DFT results

r²SCAN+D3(BJ)-ATM predicts that Cd-site Mg (next to 4 S) in CdZn3S3Se (space group No. 156) (1 of 8 replaced) has a substitution energy of -1.81 eV.
OFR2 predicts that MgLa2Pd3As4 (space group P-4m2) has a density of states within about 0.4 eV of the Fermi level of 0.343 states/eV per atom.
r2SCAN meta-GGA gives Sb-site Pb (4-fold site) in BaPdZnSb2 (space group No. 67) (1 of 12 replaced) a density of states within about 0.4 eV of the Fermi level of 0.270 states/eV per atom.
DFT (PBEsol) gives Cs2MgCdSbAs (space group I212121) a calculated band gap of 0.38 eV.
AM05 predicts that Cu2ZnGeTeSe3 (space group No. 8) has a density of states within about 0.4 eV of the Fermi level of 0.136 states/eV per atom.
DFT (PBEsol) predicts that Hf-site Bi in HfGeO4 (space group No. 15) (1 of 4 replaced) (remark: doubtful: it relaxed to a cell whose proportions differ from the given one's by over 8%) has a net spin moment of the cell of 0.354 μB and a largest spin moment on one atom of 0.072 μB.
r2SCAN meta-GGA predicts that a neutral C monovacancy (site 1 of 6) in TiTa4NbC6 (space group No. 156) (48-atom supercell, referenced to the pure elements) (remark: doubtful) has a formation energy of 0.96 eV.
MS-PBEl gives Os2Sb2TeS (space group No. 2) an electron effective mass of 0.50 m_e.